r2SCAN meta-GGA run on Ba4Mg3 [I4/mmm] finished: states at the Fermi level = 0.84 per eV per atom
r2SCAN+rVV10 shifted to the HSE06 gap run on Sr4Bi2S [Cmce] finished: refractive index at long wavelengths = 2.95, electronic permittivity = 8.71, refractive index at 589 nm = 3.59, birefringence at long wavelengths = 0.159, birefringence at 589 nm = 0.483, onset of direct absorption at 1 per μm = 1.22 eV
r2SCAN meta-GGA run on Ca2Ge3 [Cmcm] finished: wavelength (dip in reflectance) = 480 nm, reflectance (dip in reflectance) = 37 %
r2SCAN meta-GGA run on Li3VO4 [Pnma] finished: hole mass (along b) = 4.7 m_e, hole mass (along c) = 5.3 m_e, hole mass (along a) = 11 m_e
r2SCAN meta-GGA run on CeAcSbO2 [I4mm] finished: field gradient Vzz (Ac) = 0.70 ×10²¹ V/m², field gradient's asymmetry (Ac) = 0.75, field gradient Vzz (Sb) = -21.2 ×10²¹ V/m², field gradient's asymmetry (Sb) = 0.22, quadrupole coupling size (Sb) = 279 MHz, highest NQR line (Sb) = 82.8 MHz
r2SCAN meta-GGA run on La2EuB10O19 [C2] finished: magnetisation = 0.24 T
r2SCAN meta-GGA run on SrPt2CuGa4 [R-3m] finished: volume = 18.2 Å³/atom
r2SCAN+rVV10 run on Ba4OS3 [Pmm2] finished: electron mass (along a) = 0.34 m_e, electron mass (along b) = 0.37 m_e, electron mass (along c) = 1.4 m_e
r2SCAN+U+rVV10 shifted to the HSE06 gap run on PbFeBrCl4 [P-1] finished: computed onset above band gap = 0.08 eV, onset of direct absorption at 10 per μm = 3.04 eV, direct absorption at 589 nm = 0.00 per μm, efficiency of an ideal solar cell 0.5 μm thick by direct absorption = 7.4 %
r2SCAN meta-GGA run on GdNi12B6 [R-3m] finished: mean Bader basin volume (Gd) = 16.4 Å³, mean Bader basin volume (Ni) = 10.4 Å³, mean Bader basin volume (B) = 7.8 Å³
r2SCAN+rVV10 run on La2SnBi [Cmcm] finished: electrons per atom (filled shells, La 5d) = 2.1, electrons per atom (filled shells, La 4f) = 0.1, band centre from the Fermi level (filled shells, La 4f) = -1.45 eV, electrons per atom (filled shells, Sn 5s) = 1.4, band centre from the Fermi level (filled shells, Sn 5s) = -7.13 eV, electrons per atom (filled shells, Sn 5p) = 2.8
r2SCAN+U run on Cu2VO4(OH) [P212121] finished: mean Bader basin volume (Cu) = 9.5 Å³, mean Bader basin volume (V) = 7.5 Å³, mean Bader basin volume (O) = 13.7 Å³, mean Bader basin volume (H) = 1.9 Å³
r2SCAN meta-GGA run on CaLaAuGe [F-43m] finished: interband ε2 (3 eV) = 8.2, interband ε2 (5 eV) = 5.8
r2SCAN meta-GGA run on Rh8Pt [I4/mmm] finished: nearest neighbours (Rh–Rh) = 2.66 Å, nearest neighbours (Rh–Pt) = 2.72 Å
r2SCAN meta-GGA run on SrAg4Zn2 [I4/mmm] finished: resistivity times mean free path along worst axis = 15.0 ×10⁻¹⁶ Ω m²
r2SCAN meta-GGA run on LaMnFeC2 [I-4m2] finished: mean Bader charge (La) = 1.50 e, mean Bader charge (Mn) = 0.85 e, mean Bader charge (Fe) = 0.53 e, mean Bader charge (C) = -1.44 e
r2SCAN meta-GGA run on Al2O3 [P1] finished: hole mass (at 12° from a) = 3.0 m_e, hole mass (at 12° from the normal to the ac plane) = 14 m_e, hole mass (at 9° from the normal to the ab plane) = 47 m_e
r2SCAN+rVV10 run on Ba2AgSb [Amm2] finished: states at Fermi level with spin-orbit coupling = 0.08 per eV per atom
r2SCAN+U run on CoSn(PO4)2 [P21/m] finished: elastic constant (C11) = 114 GPa, elastic constant (C12) = 14.3 GPa, elastic constant (C13) = 30.1 GPa, elastic constant (C22) = 141 GPa, elastic constant (C23) = 3.4 GPa, elastic constant (C33) = 109 GPa
r2SCAN meta-GGA run on Ca2SnS4 [Pbam] finished: bulk modulus = 61 GPa
r2SCAN+rVV10 run on GeTe3 [Pmm2] finished: interband ε2 (0.5 eV) = 43, interband ε2 (0.75 eV) = 13, interband ε2 (1 eV) = 9.9, interband ε2 (1.25 eV) = 25, interband ε2 (1.5 eV) = 26, interband ε2 (2 eV) = 21
r2SCAN+rVV10 run on PdNpCl6 [C2/m] finished: computed least direct gap = 1.21 eV, computed band gap with spin-orbit coupling = 1.13 eV
r2SCAN+rVV10 shifted to the HSE06 gap run on NpO2(CO3) [Imm2] finished: refractive index at long wavelengths = 1.80, electronic permittivity = 3.25, refractive index at 589 nm = 1.83, birefringence at long wavelengths = 0.116, birefringence at 589 nm = 0.109, Abbe number = 41
r2SCAN meta-GGA run on LaPt2Au3 [Imm2] finished: interband ε2 (0.5 eV) = 19, interband ε2 (0.75 eV) = 23, interband ε2 (1 eV) = 28, interband ε2 (1.25 eV) = 41, interband ε2 (1.5 eV) = 38, interband ε2 (2 eV) = 23
r2SCAN+U+rVV10 run on CoOs2F12 [P-1] finished: nearest neighbours (Os–F) = 1.84 Å, nearest neighbours (Co–F) = 2.03 Å
r2SCAN+U run on Li3CoMn2O6 [C2] finished: formation energy = -2.00 eV/atom
r2SCAN meta-GGA run on ordered Sr0.05Ca0.95 [P4/mmm] finished: nearest neighbours (Ca–Ca) = 3.93 Å, nearest neighbours (Sr–Ca) = 3.95 Å
r2SCAN meta-GGA run on Yb5Re2O12 [C2/m] finished: states at the Fermi level per eV per atom of its element (Yb 5d) = 0.023, states at the Fermi level per eV per atom of its element (Yb 4f) = 1.79, states at the Fermi level per eV per atom of its element (Re 5d) = 0.34, states at the Fermi level per eV per atom of its element (O 2p) = 0.060
r2SCAN meta-GGA run on Sn2Nb2O7 [C2/m] finished: electrons per atom (filled shells, Sn 5s) = 1.6, band centre from the valence band top (filled shells, Sn 5s) = -4.28 eV, electrons per atom (filled shells, Sn 5p) = 1.1, band centre from the valence band top (filled shells, Sn 5p) = -4.15 eV, electrons per atom (filled shells, Nb 4d) = 2.6, band centre from the valence band top (filled shells, Nb 4d) = -5.27 eV
r2SCAN+rVV10 run on Ta2Te [P4/nmm] finished: field gradient Vzz (Te) = 5.12 ×10²¹ V/m², field gradient's asymmetry (Te) = 0.00
r2SCAN+rVV10 run on TlAgTeCl6 [P312] finished: electron density of states mass = 5.1 m_e, effective density of conduction states at 300 K = 2.9e+20 per cm³, distance to the next conduction band = 0.00 eV, hole mass = 3.0 m_e, hole density of states mass = 4.4 m_e, effective density of valence states at 300 K = 2.3e+20 per cm³
r2SCAN shifted to the HSE06 gap run on Be2Am2SiO7 [P-421m] finished: refractive index at long wavelengths = 1.87, electronic permittivity = 3.50, refractive index at 589 nm = 1.91, birefringence at long wavelengths = 0.068, birefringence at 589 nm = 0.088, Abbe number = 28